Task: estimate the r2SCAN meta-GGA result for Sc2HfZnN (scandium hafnium zinc nitride) [P4/mmm].
Answer: states at the Fermi level per eV per atom of its element (Sc 3d) 0.52, states at the Fermi level per eV per atom of its element (Hf 5d) 0.67, states at the Fermi level per eV per atom of its element (Zn 3d) 0.017 and states at the Fermi level per eV per atom of its element (N 2p) 0.032

Task: estimate the r2SCAN meta-GGA result for the Sc-Mo-Fe compound Sc2MoFe3 [P63/mmc].
Answer: states at the Fermi level per eV per atom of its element (Sc 3d) 0.77, states at the Fermi level per eV per atom of its element (Mo 4d) 0.76 and states at the Fermi level per eV per atom of its element (Fe 3d) 0.66

Task: estimate the r2SCAN meta-GGA result for Au6InAl [C2/m].
Answer: states at the Fermi level per eV per atom of its element (Au 5d) 0.089, states at the Fermi level per eV per atom of its element (In 5s) 0.20, states at the Fermi level per eV per atom of its element (In 5p) 0.37 and states at the Fermi level per eV per atom of its element (Al 3p) 0.29

Task: estimate the r2SCAN+rVV10 result for BaPdPtSb2 (barium palladium platinum antimonide) [I4/mmm].
Answer: states at the Fermi level per eV per atom of its element (Ba 5d) 0.29, states at the Fermi level per eV per atom of its element (Pd 4d) 0.19, states at the Fermi level per eV per atom of its element (Pt 5d) 0.27, states at the Fermi level per eV per atom of its element (Sb 5s) 0.052 and states at the Fermi level per eV per atom of its element (Sb 5p) 0.40

Task: estimate the r2SCAN meta-GGA result for Mn2Pd7Au2 [Imm2].
Answer: states at the Fermi level per eV per atom of its element (Mn 3d) 0.12, states at the Fermi level per eV per atom of its element (Pd 4d) 0.28 and states at the Fermi level per eV per atom of its element (Au 5d) 0.10

Task: estimate the r2SCAN+rVV10 result for La4Bi3N2 [C2/m].
Answer: states at the Fermi level per eV per atom of its element (La 5d) 0.21, states at the Fermi level per eV per atom of its element (La 4f) 0.059, states at the Fermi level per eV per atom of its element (Bi 6s) 0.007, states at the Fermi level per eV per atom of its element (Bi 6p) 0.85 and states at the Fermi level per eV per atom of its element (N 2p) 0.13

Task: estimate the r2SCAN meta-GGA result for NiPt3B2 (nickel platinum boride) [Pm].
Answer: states at the Fermi level per eV per atom of its element (Ni 3d) 0.41, states at the Fermi level per eV per atom of its element (Pt 5d) 0.18 and states at the Fermi level per eV per atom of its element (B 2p) 0.16

Q: What does r2SCAN meta-GGA give for the Ca-Pd-Ag-In compound CaPdAgIn [F-43m]?
A: The states at the Fermi level per eV per atom of its element (Ca 3d) is 0.34, the states at the Fermi level per eV per atom of its element (Pd 4d) is 0.21, the states at the Fermi level per eV per atom of its element (Ag 4d) is 0.047, the states at the Fermi level per eV per atom of its element (In 5s) is 0.066 and the states at the Fermi level per eV per atom of its element (In 5p) is 0.70.

Task: estimate the r2SCAN meta-GGA result for V5MoGe2 [P-4m2].
Answer: states at the Fermi level per eV per atom of its element (V 3d) 1.49, states at the Fermi level per eV per atom of its element (Mo 4d) 0.61, states at the Fermi level per eV per atom of its element (Ge 4s) 0.015 and states at the Fermi level per eV per atom of its element (Ge 4p) 0.16

Q: What does r2SCAN meta-GGA give for the Sc-Pd-Al compound Sc4Pd5Al [P4/mmm]?
A: The states at the Fermi level per eV per atom of its element (Sc 3d) is 0.65, the states at the Fermi level per eV per atom of its element (Pd 4d) is 0.19 and the states at the Fermi level per eV per atom of its element (Al 3p) is 0.41.

Task: estimate the r2SCAN meta-GGA result for Ba3PtIn [C2/m].
Answer: states at the Fermi level per eV per atom of its element (Ba 5d) 0.63, states at the Fermi level per eV per atom of its element (Pt 5d) 0.061, states at the Fermi level per eV per atom of its element (In 5s) 0.064 and states at the Fermi level per eV per atom of its element (In 5p) 0.81

Q: What does r2SCAN meta-GGA give for V2Rh3Ge (vanadium rhodium germanide) [Cmmm]?
A: The states at the Fermi level per eV per atom of its element (V 3d) is 0.80, the states at the Fermi level per eV per atom of its element (Rh 4d) is 0.27, the states at the Fermi level per eV per atom of its element (Ge 4s) is 0.029 and the states at the Fermi level per eV per atom of its element (Ge 4p) is 0.087.

Q: What does r2SCAN+rVV10 give for AuBi2As [R3m]?
A: The states at the Fermi level per eV per atom of its element (Au 5d) is 0.074, the states at the Fermi level per eV per atom of its element (Bi 6s) is 0.025, the states at the Fermi level per eV per atom of its element (Bi 6p) is 0.48, the states at the Fermi level per eV per atom of its element (As 4s) is 0.041 and the states at the Fermi level per eV per atom of its element (As 4p) is 0.26.

Task: estimate the r2SCAN meta-GGA result for the Hf-Ag-Au compound HfAgAu4 [C2/m].
Answer: states at the Fermi level per eV per atom of its element (Hf 5d) 1.30, states at the Fermi level per eV per atom of its element (Ag 4d) 0.091 and states at the Fermi level per eV per atom of its element (Au 5d) 0.082

Q: What does r2SCAN+rVV10 give for the Ba-Ir-Bi compound BaIrBi3 [Pmn21]?
A: The states at the Fermi level per eV per atom of its element (Ba 5d) is 0.31, the states at the Fermi level per eV per atom of its element (Ir 5d) is 0.69, the states at the Fermi level per eV per atom of its element (Bi 6s) is 0.064 and the states at the Fermi level per eV per atom of its element (Bi 6p) is 0.50.

Q: What does r2SCAN meta-GGA give for Sr3Cu2Ag4 [C2/m]?
A: The states at the Fermi level per eV per atom of its element (Sr 4d) is 0.42, the states at the Fermi level per eV per atom of its element (Cu 3d) is 0.051 and the states at the Fermi level per eV per atom of its element (Ag 4d) is 0.027.

Task: estimate the r2SCAN meta-GGA result for LaPdGe2 (lanthanum palladium germanide) [Cmcm].
Answer: states at the Fermi level per eV per atom of its element (La 5d) 0.39, states at the Fermi level per eV per atom of its element (La 4f) 0.076, states at the Fermi level per eV per atom of its element (Pd 4d) 0.21, states at the Fermi level per eV per atom of its element (Ge 4s) 0.041 and states at the Fermi level per eV per atom of its element (Ge 4p) 0.26

Task: estimate the r2SCAN meta-GGA result for La6CN3F2 [C2/m].
Answer: states at the Fermi level per eV per atom of its element (La 5d) 0.51, states at the Fermi level per eV per atom of its element (La 4f) 0.078, states at the Fermi level per eV per atom of its element (C 2p) 0.16, states at the Fermi level per eV per atom of its element (N 2p) 0.040 and states at the Fermi level per eV per atom of its element (F 2p) 0.022

Task: estimate the r2SCAN+U result for K3CaPu2O6 (potassium calcium plutonium oxide) [C2/m].
Answer: states at the Fermi level per eV per atom of its element (Ca 3d) 0.031, states at the Fermi level per eV per atom of its element (Pu 6d) 0.033, states at the Fermi level per eV per atom of its element (Pu 5f) 1.63 and states at the Fermi level per eV per atom of its element (O 2p) 0.045

Q: What does r2SCAN meta-GGA give for Sc2Ni4GaGe3 (scandium nickel gallium germanide) [P-4m2]?
A: The states at the Fermi level per eV per atom of its element (Sc 3d) is 0.74, the states at the Fermi level per eV per atom of its element (Ni 3d) is 0.57, the states at the Fermi level per eV per atom of its element (Ga 4s) is 0.032, the states at the Fermi level per eV per atom of its element (Ga 4p) is 0.28, the states at the Fermi level per eV per atom of its element (Ge 4s) is 0.026 and the states at the Fermi level per eV per atom of its element (Ge 4p) is 0.35.

Q: What does r2SCAN meta-GGA give for Y4Mg [I4/mmm]?
A: The states at the Fermi level per eV per atom of its element (Y 4d) is 0.84.

Q: What does r2SCAN meta-GGA give for Ca2RhCu3 [R-3m]?
A: The states at the Fermi level per eV per atom of its element (Ca 3d) is 0.21, the states at the Fermi level per eV per atom of its element (Rh 4d) is 0.29 and the states at the Fermi level per eV per atom of its element (Cu 3d) is 0.068.

Task: estimate the r2SCAN meta-GGA result for La3Pd2CuIn3 [P-62m].
Answer: states at the Fermi level per eV per atom of its element (La 5d) 0.80, states at the Fermi level per eV per atom of its element (La 4f) 0.11, states at the Fermi level per eV per atom of its element (Pd 4d) 0.14, states at the Fermi level per eV per atom of its element (Cu 3d) 0.089, states at the Fermi level per eV per atom of its element (In 5s) 0.038 and states at the Fermi level per eV per atom of its element (In 5p) 0.65

Q: What does r2SCAN meta-GGA give for Mg3Pt2Sn [Pmc21]?
A: The states at the Fermi level per eV per atom of its element (Pt 5d) is 0.16, the states at the Fermi level per eV per atom of its element (Sn 5s) is 0.073 and the states at the Fermi level per eV per atom of its element (Sn 5p) is 0.57.